First-principles data

DFT-PBEsol run on Cs2SnGeI6 (R3m), 2 + 2 superlattice (remark: doubtful: the gap is so narrow that the bands may be inverted) finished: directional harmonic mean hole mass ⟨1/mh*⟩⁻¹ = 0.022 m₀
DFT-PBEsol run on monoclinic Cs2BiSbTe4 (Pm, no. 6), superlattice, 2/2 stacking finished: ΔEf = -0.6 eV atom⁻¹
PET-OMat-S+D3(BJ) (machine-learned potential) run on monoclinic HfZrO4 (Pm, no. 6), superlattice, 3/3 stacking finished: volume = 11 Å3/atom
mBEEF run on monoclinic ZrTaV2GeSi (Pm, no. 6), superlattice, 2/2 stacking finished: DOS within ~0.4 eV of EF = 0.457 states/eV per atom
TASK run on cubic YLa3O (Pm-3m, no. 221) finished: DOS within ~0.4 eV of EF = 0.816 states/eV per atom
DFT (r2SCAN) run on tetragonal Sr3CaCu2Sb2 (P-4m2, no. 115) finished: volume = 29 Å3/atom
PET-OMat-S (machine-learned potential) run on MnGaB (C2/m) finished: ΔEf = -0.2 eV atom⁻¹
DFT-PBEsol run on Ta4ReWMnCr (Pmm2), 3 + 3 superlattice finished: volume = 15 Å3/atom
SevenNet-l3i5 (machine-learned potential) run on monoclinic Mg2YLuAu4Zn4 (P2/c, no. 13), superlattice, 2/2 stacking finished: volume = 19 Å3/atom
DFT-PBEsol run on tetragonal Rh6IrPt (P4/nmm, no. 129), superlattice, 2/2 stacking finished: DOS within ~0.4 eV of EF = 1.367 states/eV per atom
DFT-PBEsol run on tetragonal Zr4Co3Ga (P4/mmm, no. 123) finished: ΔEf = -0.4 eV atom⁻¹
hybrid DFT (HSE06) run on tetragonal Zr8NiPtAlGa (P422, no. 89), superlattice, 1/1 stacking finished: ΔEf = -0.5 eV atom⁻¹
PBEsol+DMFT run on Ni2SnTe2, sheet, two layers, turned 180°, Te over Sn finished: maximum PM-phase persistent d-shell moment = 0.070 μ_B, maximum equal-time d-shell moment = 0.982 μ_B, quasiparticle mass enhancement = 1.183
DFT-PBEsol run on MnFeIr4Co2 (Pmmm), 1 + 1 superlattice finished: Poisson's ratio from the Hill-averaged bulk and shear moduli = 0.241, polycrystalline longitudinal sound velocity = 5.720 km s⁻¹, transverse elastic wave velocity in the polycrystal = 3.341 km s⁻¹, Debye temperature from elastic constants = 477.1 K
DFT (LDA) run on hexagonal NbTe2 (P-6m2, no. 187) (remark: doubtful: it includes the strain energy of another functional's geometry) finished: ΔEf = -0.5 eV atom⁻¹
MS2 run on orthorhombic In3Ga3P4As2 (C222, no. 21), superlattice, 1/1 stacking (remark: doubtful: it includes the strain energy of another functional's geometry) finished: ΔEf = -0.3 eV atom⁻¹